formula  system  method  min. nonbonded d(O···F), O in adsorbate, F in surface [Å]  largest change in d(C–H) from the free to the adsorbed molecule [Å]  largest change in d(C–O) from the free to the adsorbed molecule [Å]  largest change in d(O–H) from the free to the adsorbed molecule [Å]
acetic acid adsorbed on fluorinated α-Al2O3(0001), with 15.3 bridging F per nm²  coverage 0.73 per nm², intact  r2SCAN+rVV10  2.89  0.002  0.002  0.001